crystal	system	method	remark	mean energy of segregation per antisite defect from a substitutional lattice site in bulk CuAl2 (negative if exothermic) [eV]
Al substituting for Cu at the asymmetric 37° grain boundary (-4 -3 5)/(-1 0 1) in θ-CuAl2	antisites at 6.94 at./nm² in the lowest-energy distribution found	RPBE	not checked against measurements; a lower structure may exist	-0.22